the second reaction intermediate of aqueous-phase cleavage of Si(SiH₃)(OH)₂-SiH₃, a silicon cluster model, at the Si-Si bond by the OH⁻ anion (2 further explicit waters, etchant at 1 mol/L, associative path; at this point: with the bond broken and a new group on the center) was studied in ωB97M-V/SMD//B3LYP-D4, where its intrinsic atomic orbital charge on the central Si equals 1.52 e and its intrinsic atomic orbital charge on the leaving Si equals -0.27 e. the second intermediate in the aqueous cleavage of the Si-H bond of SiH(NH2)2-H (a cluster model of hydrogen-rich nitride or polysilazane) by OH⁻ (3 further explicit waters, etchant at 1 mol/L, associative path; at this point: with the bond broken and a new group on the center) was studied in ωB97M-V/SMD//B3LYP-D4, where its intrinsic atomic orbital charge on the central Si equals 1.58 e, its intrinsic atomic orbital charge on the leaving H equals -0.51 e and its Si-O Wiberg bond order (new bond) equals 0.80. the second intermediate in the aqueous cleavage of the Si-Si bond of SiH(OSiH3)2-SiH3 (a cluster model of silicon's native oxide) by water (helped by NH3) (3 further explicit waters, etchant at 1 mol/L, associative path; at this point: with the bond broken and a new group on the center) was studied in ωB97M-V/SMD//B3LYP-D4, where its intrinsic atomic orbital charge on the central Si equals 1.68 e and its intrinsic atomic orbital charge on the leaving Si equals -0.22 e.